Computed values

r²SCAN+rVV10 predicts that C₁₀H₈N₆Se₂Zn (Cmce, #64) has a V/N of 12.0 Å³ per atom.

r²SCAN+U predicts that K3Mg2VF9 (P-3m1) has a V/N of 13.1 Å³ per atom.